At the DFT (r2SCAN) level, CaY2O4 (Fd-3m) shows a shear modulus of elasticity of 50 GPa and an elastic modulus (E) of 131 GPa.
At the DFT-PBEsol level, Pd4GaAl4 (R-3m) shows a shear modulus of elasticity of 59 GPa and an elastic modulus (E) of 157 GPa.
According to DFT (r2SCAN), Th2MoO5 (I4/m) has a shear modulus of elasticity of 67 GPa and an elastic modulus (E) of 179 GPa.
According to r²SCAN+rVV10, K3SbO (P3m1) has a shear modulus of elasticity of 7 GPa and an elastic modulus (E) of 17 GPa.
According to DFT (r2SCAN), RbSc2Hf2N5 (R-3m) has a shear modulus of elasticity of 103 GPa and an elastic modulus (E) of 255 GPa.
At the r²SCAN+rVV10 level, NaBiS2 (sodium bismuth sulfide) (C2/m) shows a shear modulus of elasticity of 31 GPa and an elastic modulus (E) of 77 GPa.
At the DFT (r2SCAN) level, Th35N36 (P4/mmm) shows a shear modulus of elasticity of 84 GPa and an elastic modulus (E) of 219 GPa.
According to DFT (r2SCAN), Ti3WC4 (Pm-3m) has a shear modulus of elasticity of 225 GPa and an elastic modulus (E) of 541 GPa.
At the DFT (r2SCAN) level, YZrAsS (P4/nmm) shows a shear modulus of elasticity of 53 GPa and an elastic modulus (E) of 137 GPa.
At the DFT-PBEsol level, V12ReOs3 (Pm-3m) shows a shear modulus of elasticity of 105 GPa and an elastic modulus (E) of 277 GPa.
Experimentally, BP (F-43m) has a shear modulus of 136 GPa and a Young's modulus of 324 GPa. At the DFT (r2SCAN) level, BP (boron phosphide) (P4_2/mnm) shows a shear modulus of elasticity of 132 GPa and an elastic modulus (E) of 309 GPa.
According to r²SCAN+U, Sr7Cu24PtO32 (Cmm2) has a shear modulus of elasticity of 43 GPa and an elastic modulus (E) of 112 GPa.